Simulation summary

Ti2Mn3Si (#194), double counting: fixed, bands: pbesol, kelvin: 600 | PBEsol+DMFT at 600 K with a fixed double counting | minimum of the magnetic-ion character at the VBM and at the CBM (DMFT, 0 if gapless or if the gap is set by a wide band) 0.00 %
PdC (#166) | r2SCAN+rVV10 | magnetization M 0.00 μB per atom
WRh3As5 (#11) | r2SCAN+rVV10 | magnetization M 0.00 μB per atom
AlSnN (#166) | r2SCAN+rVV10 | atomic volume 17.6 Å3/atom
cubic perovskite BaCoO3 (211) | DFT (r2SCAN) (remark: perhaps lowered by a distortion) | surface energy γ 0.90 J m-2
Na2VO(SO4)2 (#9) | r2SCAN+U+rVV10 | atomic volume 12.9 Å3/atom
Sr2Nb2O5 (#63) | DFT (r2SCAN) | density ρ 5.74 g/cm3 | decomposition energy ΔEd (compound minus competing phases) 53 meV/atom | cohesive energy per atom 6.27 eV per atom | N(EF) 0.26 per eV per atom
Ba2RhO5 (#62) | DFT (r2SCAN) | density ρ 6.36 g/cm3 | decomposition energy ΔEd (compound minus competing phases) 13 meV/atom | cohesive energy per atom 4.90 eV per atom
NiMoO4 (#113) | r2SCAN+U (remark: the magnetic order is undecided) | magnetization M 0.33 μB per atom
Cu2VO3 (C2/m) | r2SCAN+U | atomic volume 11.1 Å3/atom
CoPd5Pb2Bi2Se4 (#10) | DFT (r2SCAN) | formation energy -0.32 eV per atom
ZrNb2MnFe4 (11-23) (#160) | DFT (r2SCAN) | surface energy γ 2.52 J m-2
Mo3Bi (Pmma) | r2SCAN+rVV10 | magnetization M 0.00 μB per atom
In2TeS5 (P1) | r2SCAN+rVV10 | formation energy -0.40 eV per atom
Sc2Mn5 (#8) | DFT (r2SCAN) | atomic volume 16.8 Å3/atom
cubic N2O4 (Im-3) | r2SCAN+U+rVV10 | density ρ 2.09 g/cm3; vs experiment: density 1.979 g/cm³ (solid, 78 K)
Li3NiMnGaMo2O8 (C222) | r2SCAN+U | shear modulus G 88 GPa | Young's modulus E 220 GPa
Co2Pd11In3S2 (001) (#139) | DFT (r2SCAN) | surface energy γ 0.90 J m-2
LaY2H6 (#139) | DFT (r2SCAN) | atomic volume 12.8 Å3/atom
Ca3B4 (#26), spin polarization neglected | DFT (r2SCAN) | formation energy -0.25 eV per atom
PtIn2GeS5 (#2) | r2SCAN+rVV10 | atomic volume 21.5 Å3/atom
La7LuCu6O21 (#148) | r2SCAN+U | magnetization M 0.00 μB per atom
TaAu2 (#191) | DFT (r2SCAN) | formation energy -0.06 eV per atom
GaAlTeSe2 (#9) | hybrid DFT (HSE06) | calculated VBM–CBM gap 1.45 eV